Simulation summary

- PtRbO6Cl (#149), +0.5% strain applied along the [0001] axis: DFT (PBEsol) calculated bandgap energy 1.58 eV
- Sn3GeO8 (#115): r2SCAN+D3(BJ)-ATM volume per atom 12.7 Å³ per atom
- GaNb2SnSb2 (#115): mBEEF density of states N(E) averaged over approximately EF ± 0.2 eV 0.393 states/eV per atom
- AlIrTaLi (#216): DFT-LDA lowest zone-center optical phonon frequency (negative if imaginary) 176.2 cm^-1, optical anisotropy Δn (ne − no) 0.000
- KIBr2 (#194): BEEF-vdW volume per atom 49.9 Å³ per atom
- SrZnAsI (R-3m): r2SCAN0 calculated minimum vertical band gap 2.115 eV
- Bi3O4I (#123): DFT-LDA volume per atom 18.7 Å³ per atom
- Ba2SiS4 (#40): DFT (PBEsol) ε(0) 11.5